When the aqueous cleavage of the Si-F bond of Si(OH)F2-F by acid hydrolysis with H3O⁺ (3 further explicit waters, etchant at 1 mol/L, associative path) is calculated with ωB97M-V/SMD//B3LYP-D4 (remark: this method missed its lab check; probably too high, as the hydronium must stay beside the bond), the ΔG_RC relative to isolated reactants (T = 25 °C) is 30.8 kJ/mol, the ΔG_TS1 relative to the sum of the isolated reactants (Si–O bond making, T = 25 °C) is 49.3 kJ/mol, the ΔG(INT1, adduct) at 25 °C relative to separated reactants is 44.9 kJ/mol, the G_rel of the 2nd TS (H transfer, 25 °C, reference: reactants at infinite separation) is 61.2 kJ/mol, the Gibbs free energy of the second intermediate (adduct) relative to the separated reactants at 25 °C is 45.1 kJ/mol and the G(TS3, Si-F breaking + H transfer) − G(separated reactants) at 25 °C is 76.8 kJ/mol.
We ran HSE06 on r2SCAN+rVV10 geometries on a free-standing (110) film of 8 cation layers cut from polar orthorhombic (Pca21) ZrO2 (polar axis c, bare) (remark: not checked against measurements; the k-mesh can miss a band edge) and found that its electron affinity from the bulk CBM, averaged over both surfaces is 1.27 eV.
We ran HSE06 hybrid DFT on As_i in α-quartz O2Si and found that its distance between As and its nearest neighbor Si in the -3 charge state is 2.38 angstrom.
When interstitial oxygen in amorphous indium zinc oxide (In:Zn = 5:1) (site where the 0 charge state forms a peroxide anion, each O coordinated to two In, at 2.16 and 2.24 Å for one O and 2.16 and 2.28 Å for the other) is calculated with HISS (remark: a learned potential made the glass; not checked against measurements, and a related check on crystals missed; a single hole may be bound too weakly; one site in one model; includes a lasting rearrangement of the glass), the E_CBM - E(0/-) is 0.23 eV, the E_CBM - E(-/2-) is 1.28 eV, the E(0/-) - E_VBM is 2.42 eV and the E(-/2-) - E_VBM is 1.36 eV.